First-principles data

Calculations on Si2H6 on GaN(0001) terminated by a 3:1 mix of NH2 and NH3 on the top Ga atoms (molecular adsorption, coverage 0.95 nm⁻²) with r2SCAN+rVV10 (remark: the slab has an unscreened polarization field; some Bader basins are ill defined) yield a net Bader charge of the adsorbate of -0.01 e.

With harmonic transition-state theory on optB88-vdW//rev-vdW-DF2, we obtain for SiHI3* → SiHI2* + I* on the Ni-terminated δ-Ni2Si(100) surface (b < a < c setting) with 15.3 Si/nm² preadsorbed (supercell area of 1.05 nm²) (remark: the same calculation in rev-vdW-DF2 missed its lab check on clean surfaces' barriers) a log10 kf(200 °C) in s⁻¹ of 7.9, a log10 kf(300 °C) in s⁻¹ of 8.7, a log10 kf(400 °C) in s⁻¹ of 9.3, a base-10 logarithm of the per-site reverse rate constant in s⁻¹ at 300 °C and unit coverages of -1.1 and a log10 of the reactive uptake coefficient per gas-surface collision at T = 300 °C of -1.1.

Calculations on V_O near the interfaces of SiO2 on polar-terminated Al0.25Ga0.75N (Al0.25Ga0.75N(0001) metal face/a-SiO2 interface 1, 1.0 Å into the SiO2, mixed site with 1 Al and 1 Si bonds) with HSE (remark: one site in one model; this method missed its lab check) yield a one third of the trace of the 29Si hyperfine tensor A, atom with the most spin, charge state +1 of -497.4 MHz.

With r2SCAN+rVV10, we obtain for the band of the O-H stretch of hydrogen-bonded OH bonded to Si (one mode per cell) at the reacting site before the step O-Ru(C5H5)* + H2O → O-Ru(OH)* + CpH (earlier: RuCp2 binds at O-H and loses Cp as CpH) on low-cristobalite SiO2(101) (single-silanol coverage: 4.9 nm⁻²) (1.6 nm² surface cell) (remark: such values missed their lab check in r2SCAN+rVV10; rough for a hydrogen-bonded group) a fundamental frequency in the Morse oscillator model of 3308 cm^-1.

With r2SCAN+rVV10//rev-vdW-DF2, we obtain for the loss of one H atom from adsorbed CH3CH(CH3)N to the Co/Si-terminated CoSi2(110) surface, leaving CH3CH(CH2)N* and H* (remark: not checked against measurements) a reaction energy E_rxn, non-interacting separate adsorbates of 0.17 eV.

Calculations on one impact of a neutral 35 eV Ar atom on WSe2 (monolayer) (0 K slab, normal-incidence trajectory whose line lies 0.51 Å from Se at the top and 1.48 Å from W 1.7 Å under the top) with PBEsol on r2SCAN geometries (remark: not checked against measurements; a longer run might end differently; one trajectory, not a mean) yield a ΔE from the pre-impact slab and free projectile to the relaxed slab and everything that left it, at rest of 5.95 eV.

Calculations on substitutional Cr on the Al site in wurtzite aluminum nitride (charge +1, spin 1, about C3v symmetry, nucleus: N with 1 Cr at 1.89 Å and 3 Al at 1.93 Å, 1.89 Å from the atom with the most spin) with HSE yield a principal component of A(¹⁴N) with the smallest absolute value of -2.60 MHz, an intermediate-magnitude principal value of the ¹⁴N hyperfine tensor of -2.60 MHz, a ¹⁴N hyperfine A-tensor eigenvalue with the largest absolute value of -6.21 MHz and a core polarisation term of the ¹⁴N isotropic HFCC of 0.48 MHz.

Calculations on a complex of substitutional Al on the Si site and the H interstitial in zircon (ZrSiO4) (lowest-energy configuration for each charge state) with HSEsol (remark: not checked against measurements) yield a (0/+1) level relative to the valence band maximum of 0.21 eV, a shift per unit pressure of the (+1/0) defect level measured from the valence band edge, ET − EV of -2 meV/GPa and a pressure coefficient of the energy separation from the (+1/0) level up to the CBM of 28 meV/GPa.